Computed values

LAK run on WSb2 (Pnnm) finished: average DOS within approximately ±0.2 eV of the Fermi level = 0.746 states/eV per atom